Calculated properties

Task: estimate the DFT-r2SCAN result for MnPd₃Pt₃ (No. 148).
Answer: main component V_zz of the EFG tensor at Pt -3.23 ×10²¹ V/m² and EFG asymmetry parameter η at the Pt site 0.60

Q: What does DFT-r2SCAN give for RhPtSn₂ (No. 164)?
A: The main component V_zz of the EFG tensor at Pt is -27.5 ×10²¹ V/m² and the EFG asymmetry parameter η at the Pt site is 0.00.

Q: What does r²SCAN+rVV10 give for AuBrF6 (P21)?
A: The main component V_zz of the EFG tensor at Au is -27.3 ×10²¹ V/m², the EFG asymmetry parameter η at the Au site is 0.06, the modulus of the gold nuclear quadrupole coupling e²Qq/h is 361 MHz and the highest NQR transition frequency for Au is 181 MHz.

Q: What does DFT-r2SCAN give for VNi6Pt (P-6m2)?
A: The main component V_zz of the EFG tensor at Pt is 2.36 ×10²¹ V/m² and the EFG asymmetry parameter η at the Pt site is 0.00.

Task: estimate the r²SCAN+rVV10 result for Tl₂OsBr₄F₂ (No. 12).
Answer: main component V_zz of the EFG tensor at Os 15.6 ×10²¹ V/m², EFG asymmetry parameter η at the Os site 0.04, modulus of the osmium nuclear quadrupole coupling e²Qq/h 325 MHz and highest NQR transition frequency for Os 163 MHz

Task: estimate the r²SCAN+rVV10 result for Ba₇SrAu₃ (No. 8).
Answer: main component V_zz of the EFG tensor at Sr 0.33 ×10²¹ V/m², EFG asymmetry parameter η at the Sr site 0.56, modulus of the strontium nuclear quadrupole coupling e²Qq/h 2.40 MHz and highest NQR transition frequency for Sr 0.389 MHz

Task: estimate the DFT-r2SCAN result for Pd₂PtSn₂ (No. 36).
Answer: main component V_zz of the EFG tensor at Pt 1.18 ×10²¹ V/m² and EFG asymmetry parameter η at the Pt site 0.85

Q: What does DFT-r2SCAN give for SrZnPu₂N₄ (No. 63)?
A: The main component V_zz of the EFG tensor at Sr is -2.56 ×10²¹ V/m², the EFG asymmetry parameter η at the Sr site is 0.41, the modulus of the strontium nuclear quadrupole coupling e²Qq/h is 18.9 MHz, the highest NQR transition frequency for Sr is 3.11 MHz, the main component V_zz of the EFG tensor at Zn is -3.68 ×10²¹ V/m² and the EFG asymmetry parameter η at the Zn site is 0.51.

Task: estimate the r²SCAN+rVV10 result for Ag2HgSnSe4 (Pmn21).
Answer: main component V_zz of the EFG tensor at Hg 7.38 ×10²¹ V/m², EFG asymmetry parameter η at the Hg site 0.84, modulus of the mercury nuclear quadrupole coupling e²Qq/h 69.1 MHz and highest NQR transition frequency for Hg 38.4 MHz

Q: What does DFT-r2SCAN give for MgAuZn2 (Pmmn)?
A: The main component V_zz of the EFG tensor at Au is -5.06 ×10²¹ V/m² and the EFG asymmetry parameter η at the Au site is 0.40.

Task: estimate the r²SCAN+rVV10 result for CsAuPuSe₃ (No. 63).
Answer: main component V_zz of the EFG tensor at Au -11.6 ×10²¹ V/m² and EFG asymmetry parameter η at the Au site 0.14

Q: What does r²SCAN+rVV10 give for SrCaPtAl (No. 160)?
A: The main component V_zz of the EFG tensor at Pt is 13.6 ×10²¹ V/m² and the EFG asymmetry parameter η at the Pt site is 0.00.